According to LAK on r²SCAN geometries, a Ga atom (bonded to 4 O at 1.83 to 1.91 Å) (the lower in coupling of 2 such) in amorphous InGaZnO4 of low density (5.24 g/cm³) (defect-free, quenched sample 7) (remark: such values missed their lab check; a learned potential made the glass) has a quadrupole coupling C_Q of ⁷¹Ga of -15.5 MHz.